crystal, system, method, remark, result
"SiOCN glass (H atomic fraction 11%, model stoichiometry Si₄₀O₄₀N₁₈C₁₀H₁₄)", "reaction Si-N + H2O → Si-OH + H-N of one molecule with one Si-N bond, one representative 1.76 Å bond, attacked Si coordinated by 2 O and 2 N, leaving N by 3 Si at 119° and 124° to that bond", transition-state theory on r²SCAN+rVV10, not checked against measurements; the glass is a bond-switching model; includes a lasting rearrangement of the glass; no tunnelling or back reaction, reaction rate per bond at 400 °C in equilibrium with a gas reservoir at 1 bar (log10 of the value in s⁻¹) -5.7; reaction rate per bond at 900 °C in equilibrium with a gas reservoir at 1 bar (log10 of the value in s⁻¹) -1.2
"a-SiCN:H (39 at.% H, Si₃₆N₂₂C₂₈H₅₄)", "reaction Si-N + HCl → Si-Cl + H-N of one molecule with one Si-N bond, attack at Si bearing 3 N and 1 C, one 1.77 Å bond chosen as representative, leaving N attached to 3 Si with its other bonds 118° and 122° from it", transition-state theory on r²SCAN+rVV10, "not checked against measurements; the glass is a bond-switching model; the highest of 2 saddles; rough, as the saddle's unstable mode wasn't resolved; no tunnelling or back reaction", reaction rate per bond at 400 °C in equilibrium with a gas reservoir at 1 bar (log10 of the value in s⁻¹) 1.8; reaction rate per bond at 900 °C in equilibrium with a gas reservoir at 1 bar (log10 of the value in s⁻¹) 3.3
"a-Si:H (10% H, H₁₂Si₁₀₈ cell)", "reaction Si-H + H2O → Si-OH + H2 of one molecule with one Si-H bond, at one 1.5 Å bond picked for a low transition state, with the attacked Si bonded to H at 1.50, Si at 2.30, Si at 2.32 and Si at 2.32 Å, and the leaving H to 1 Si", transition-state theory on r²SCAN+rVV10, not checked against measurements; a learned potential made the glass; some cells of the glass have a lower form; may be several orders of magnitude too high; no tunnelling or back reaction, reaction rate per bond at 25 °C in equilibrium with a gas reservoir at 1 bar (log10 of the value in s⁻¹) -14.7
Si₂N₂O in non-crystalline form, "reaction Si-O + NH3 → Si-NH2 + H-O of one molecule with one Si-O bond, for one representative 1.64 Å Si–O bond, attacked Si coordinated by 1 O and 3 N, leaving O by 2 Si, Si–O–Si angle 114°", transition-state theory on r²SCAN+rVV10, not checked against measurements; a learned potential made the glass; other bonds change too; the attacked bond doesn't fully break; no tunnelling or back reaction, reaction rate per bond at 400 °C in equilibrium with a gas reservoir at 1 bar (log10 of the value in s⁻¹) -16.8; reaction rate per bond at 900 °C in equilibrium with a gas reservoir at 1 bar (log10 of the value in s⁻¹) -7.4
TiO₂ in non-crystalline form, "reaction Ti-O + NH3 → Ti-NH2 + H-O of one molecule with one Ti-O bond, attack on the Ti of an TiO5 unit at one 1.92 Å bond chosen for a low saddle point, leaving O shared by 3 Ti at 105° and 114° to that bond", transition-state theory on r²SCAN+rVV10, not checked against measurements; a learned potential made the glass; other bonds change too; the search is unsure in glasses with a metal; the attacked bond doesn't fully break; no tunnelling or back reaction, reaction rate per bond at 400 °C in equilibrium with a gas reservoir at 1 bar (log10 of the value in s⁻¹) 0.2; reaction rate per bond at 900 °C in equilibrium with a gas reservoir at 1 bar (log10 of the value in s⁻¹) 2.3
phosphosilicate glass with one P to eight Si (modelled as Si32P4O74), "reaction Si-O + HCl → Si-Cl + H-O of one molecule with one Si-O bond, at one 1.63 Å bond picked for a low product, with the attacked Si bonded to 4 O, and the leaving O to 2 Si at an angle of 137° to the bond", transition-state theory on r²SCAN+rVV10, "not checked against measurements; the glass is a bond-switching model; rough, as the saddle's unstable mode wasn't resolved; no tunnelling or back reaction", reaction rate per bond at 400 °C in equilibrium with a gas reservoir at 1 bar (log10 of the value in s⁻¹) -12.1; reaction rate per bond at 900 °C in equilibrium with a gas reservoir at 1 bar (log10 of the value in s⁻¹) -4.7
Al₃O₃N in non-crystalline form, "reaction Al-O + H2O → Al-OH + H-O of one molecule with one Al-O bond, attack at Al bearing 3 O and 1 N, one 1.72 Å bond chosen as representative, leaving O attached to 3 Al with its other bonds 109° and 144° from it", transition-state theory on r²SCAN+rVV10, "not checked against measurements; a learned potential made the glass; other bonds change too; may be several orders of magnitude too high; the search is unsure in glasses with a metal; rough, as the saddle's unstable mode wasn't resolved; the attacked bond doesn't fully break; includes a lasting rearrangement of the glass; no tunnelling or back reaction", reaction rate per bond at 25 °C in equilibrium with a gas reservoir at 1 bar (log10 of the value in s⁻¹) -20.1
amorphous HfSiO4, "reaction Si-O + H2O → Si-OH + H-O of one molecule with one Si-O bond, at one 1.62 Å bond picked as typical, with the attacked Si bonded to 4 O, and the leaving O to 2 Si at an angle of 140° to the bond", transition-state theory on r²SCAN+rVV10, "not checked against measurements; a learned potential made the glass; other bonds change too; the search is unsure in glasses with a metal; the highest of 2 saddles; rough, as the saddle's unstable mode wasn't resolved; no tunnelling or back reaction", reaction rate per bond at 400 °C in equilibrium with a gas reservoir at 1 bar (log10 of the value in s⁻¹) -8.5; reaction rate per bond at 900 °C in equilibrium with a gas reservoir at 1 bar (log10 of the value in s⁻¹) -2.3
CaMgSi₂O₆ in non-crystalline form, "reaction Si-O + H2O → Si-OH + H-O of one molecule with one Si-O bond, local geometry of one site selected for a low transition state: Si–O 1.7 Å, Si–O–Si 126°, 5 O nearest neighbours at the attacked Si, 2 Si at the leaving O", transition-state theory on r²SCAN+rVV10, not checked against measurements; a learned potential made the glass; other bonds change too; the search is unsure in glasses with a metal; no tunnelling or back reaction, reaction rate per bond at 400 °C in equilibrium with a gas reservoir at 1 bar (log10 of the value in s⁻¹) 6.2; reaction rate per bond at 900 °C in equilibrium with a gas reservoir at 1 bar (log10 of the value in s⁻¹) 5.5
"amorphous SiOC (9 at.% C, no H, modeled as Si₄₂C₁₀O₆₄)", "reaction Si-C + H2O → Si-OH + H-C of one molecule with one Si-C bond, at one 1.98 Å bond picked for a low product, with the attacked Si bonded to 3 O and 1 C, and the leaving C to 4 Si at angles of 108°, 108° and 120° to the bond", transition-state theory on r²SCAN+rVV10, "not checked against measurements; the glass is a bond-switching model; other bonds change too; the highest of 3 saddles; rough, as the saddle's unstable mode wasn't resolved; a higher saddle may lie on the way; no tunnelling or back reaction", reaction rate per bond at 400 °C in equilibrium with a gas reservoir at 1 bar (log10 of the value in s⁻¹) -0.5; reaction rate per bond at 900 °C in equilibrium with a gas reservoir at 1 bar (log10 of the value in s⁻¹) 1.6
Al₂SiO₅ in non-crystalline form, "reaction Al-O + H2O → Al-OH + H-O of one molecule with one Al-O bond, for one 1.87 Å Al–O linkage taken as typical, its attacked Al having 5 bonds to O and its outgoing O bridging 4 Al at 84°, 123° and 138° to the linkage", transition-state theory on r²SCAN+rVV10, not checked against measurements; a learned potential made the glass; other bonds change too; may be several orders of magnitude too high; the search is unsure in glasses with a metal; the highest of 2 saddles; no tunnelling or back reaction, reaction rate per bond at 25 °C in equilibrium with a gas reservoir at 1 bar (log10 of the value in s⁻¹) -24.9
Hf₂Si₂O₅N₂ in non-crystalline form, "reaction Si-N + H2O → Si-OH + H-N of one molecule with one Si-N bond, one representative 1.7 Å bond, attacked Si coordinated by 2 O and 2 N, leaving N by 3 Si at 122° and 123° to that bond", transition-state theory on r²SCAN+rVV10, "not checked against measurements; a learned potential made the glass; other bonds change too; may be several orders of magnitude too high; the search is unsure in glasses with a metal; the highest of 2 saddles; rough, as the saddle's unstable mode wasn't resolved; the attacked bond doesn't fully break; a higher saddle may lie on the way; no tunnelling or back reaction", reaction rate per bond at 25 °C in equilibrium with a gas reservoir at 1 bar (log10 of the value in s⁻¹) -33.6
amorphous Si4O5N2, "reaction Si-O + NH3 → Si-NH2 + H-O of one molecule with one Si-O bond, at one 1.67 Å bond picked for a low transition state and for a low product, with the attacked Si bonded to 3 O and 1 N, and the leaving O to 2 Si at an angle of 91° to the bond", transition-state theory on r²SCAN+rVV10, not checked against measurements; a learned potential made the glass; other bonds change too; the highest of 2 saddles; no tunnelling or back reaction, reaction rate per bond at 400 °C in equilibrium with a gas reservoir at 1 bar (log10 of the value in s⁻¹) 2.0; reaction rate per bond at 900 °C in equilibrium with a gas reservoir at 1 bar (log10 of the value in s⁻¹) 3.2
amorphous SiBCN with 8% H (modelled as Si28B24N54C8H10), "reaction B-N + NH3 → B-NH2 + H-N of one molecule with one B-N bond, at one 1.58 Å bond picked as typical, with the attacked B bonded to 3 N, and the leaving N to 3 B and 1 Si at angles of 103°, 106° and 136° to the bond", transition-state theory on r²SCAN+rVV10, not checked against measurements; the glass is a bond-switching model; other bonds change too; this glass's gap and easiest reactions may be those of defects; no tunnelling or back reaction, reaction rate per bond at 400 °C in equilibrium with a gas reservoir at 1 bar (log10 of the value in s⁻¹) -10.0; reaction rate per bond at 900 °C in equilibrium with a gas reservoir at 1 bar (log10 of the value in s⁻¹) -4.0
Zn₂SiO₄ in non-crystalline form, "reaction Si-O + HF → Si-F + H-O of one molecule with one Si-O bond, one typical bond, r(Si–O) = 1.63 Å, CN(attacked Si) = 4 O, CN(leaving O) = 1 Si + 2 Zn, θ at O = 122°, 129° relative to the bond", transition-state theory on r²SCAN+rVV10, "not checked against measurements; a learned potential made the glass; other bonds change too; may be several orders of magnitude too high; the search is unsure in glasses with a metal; rough, as the saddle's unstable mode wasn't resolved; a higher saddle may lie on the way; no tunnelling or back reaction", reaction rate per bond at 25 °C in equilibrium with a gas reservoir at 1 bar (log10 of the value in s⁻¹) -17.6
MgAl₂O₄ in non-crystalline form, "reaction Al-O + H2O → Al-OH + H-O of one molecule with one Al-O bond, scission of a representative 1.78 Å bond, with 4 O around the attacked aluminum and 3 Al around the leaving oxygen, whose other bonds lie 112° and 117° from it", transition-state theory on r²SCAN+rVV10, "not checked against measurements; a learned potential made the glass; other bonds change too; the search is unsure in glasses with a metal; rough, as the saddle's unstable mode wasn't resolved; the attacked bond doesn't fully break; a higher saddle may lie on the way; no tunnelling or back reaction", reaction rate per bond at 400 °C in equilibrium with a gas reservoir at 1 bar (log10 of the value in s⁻¹) -6.2; reaction rate per bond at 900 °C in equilibrium with a gas reservoir at 1 bar (log10 of the value in s⁻¹) -1.6